According to r²SCAN+rVV10, W_4 adsorbed on O-for-N substituted TiN(111) (the next N layer fully replaced by O) (lowest in energy among the flat-lying isomers) (remark: an idealized termination) has a shortest W-W distance within the cluster of 2.35 Å, a shortest distance to a surface O atom of 1.98 Å, a net Bader charge on the cluster of 2.14 e, a net Hirshfeld spin moment on the cluster of 0.9 μB and an adhesion energy against the free cluster frozen in this shape (positive if bound) of 6.85 eV.
At the r²SCAN+rVV10 level, a 4-atom cluster of tungsten on an α-cristobalite SiO2(101) slab terminated with 4.9 single silanols nm⁻² (lowest in energy among the flat-lying isomers) (remark: may include a change of the surface itself) shows a shortest W-W distance within the cluster of 2.28 Å, a shortest distance to a surface O atom of 2.19 Å, a net Bader charge on the cluster of 0.77 e, a net Hirshfeld spin moment on the cluster of 0.0 μB and an adhesion energy against the free cluster frozen in this shape (positive if bound) of 2.99 eV.